compound & space group & case & functional & remark & result \\
\hline
monoclinic S2 Se2 Sn1 Ti1 & Pm & P = 2 GPa & LDA & - & average DOS within approximately ±0.2 eV of the Fermi level 0.285 states/eV per atom \\
SiGeS2Se2 & P-3m1 & - & rVV10 & - & theoretical energy band gap 0.0 eV \\
tetragonal ordered Ta0.5Nb0.5Co3 & P4/mmm & - & LDA & doubtful: the average over energy may be far from the value at the Fermi level itself, and can even change the other way & average DOS within approximately ±0.2 eV of the Fermi level 0.965 states/eV per atom \\
YZrCu2Ge2 & P-6m2 & - & r2SCAN & - & average DOS within approximately ±0.2 eV of the Fermi level 0.398 states/eV per atom \\
Mn2B2Si & Cmmm & - & HSE06 & - & volume per atom 8 A^3/atom \\
hexagonal At3 Ca1 Na1 & P63/mmc & - & r2SCAN & - & volumetric mass density 4.734 g/cm³; mean nearest-neighbour distance 3.415 Å; a 8.536 Å; unit cell dimension c 7.705 Å; ⟨d_NN⟩ (Na site, 12-fold coordination) 4.396 Å \\
monoclinic C1 Ge3 Si6 & Cm & uniaxial strain ∥ [001]: -3% & HSE06 & - & theoretical energy band gap 0.6 eV \\
tetragonal Hf2 Sb3 Sn1 & P-4m2 & +1.5% (100) biaxial strain & HSE06 & - & lowest zone-centre optic mode frequency (negative when imaginary) 57.49 cm^-1 \\
tetragonal Al1 As1 In4 P4 & I-4m2 & P = 1 GPa & vdW-DF3-opt2 & - & theoretical energy band gap 0.7 eV \\
orthorhombic Al1 Co1 Ir1 Ni1 & Pmmm & - & r2SCAN & doubtful & bulk elastic modulus 217 GPa \\
hexagonal As1 Pd1 Sr1 & P63/mmc & - & r2SCAN & - & lowest zone-centre optic mode frequency (negative when imaginary) 61.96 cm^-1 \\
NbRh2Al & P4/mmm & - & r2SCAN & - & basal-plane ρλ 8.299 10⁻¹⁶ Ω m²; ρλ figure of merit for c-axis transport 8.636 10⁻¹⁶ Ω m² \\
tetragonal Br2 Cl4 Cs1 Hf1 Rb1 & I-4m2 & - & r2SCAN+rVV10 & - & volume per atom 31 A^3/atom \\
tetragonal As1 Te1 & I4/mmm & - & HSEsol & - & theoretical energy band gap 0.0 eV \\
cubic Ca1 Cs2 F6 Mg1 & Fm-3m & - & PET-MAD-S 1.6 (machine-learned potential) & - & G_H 37.03 GPa; Young's modulus (Voigt–Reuss–Hill average) 93.15 GPa; elastic constant C11 112.8 GPa; elastic constant C12 39.68 GPa; elastic constant C44 37.35 GPa; Poisson's ratio (Voigt–Reuss–Hill average) 0.258 \\
orthorhombic Ba1 Mg1 & Imma & - & PBEsol & - & average DOS within approximately ±0.2 eV of the Fermi level 1.077 states/eV per atom; average band velocity magnitude at E_F 3.597 10⁵ m/s; isotropically averaged Drude plasma energy 3.357 eV; direction-averaged ρλ 17.73 10⁻¹⁶ Ω m² \\